ordered CdS$_{0.5}$Te$_{0.5}$ [No. 115], Te-site P ($\mathrm{P_{Te}}$), 1 in 8; PBE (remark: doubtful); ΔE$_{sub}$: 1.42 eV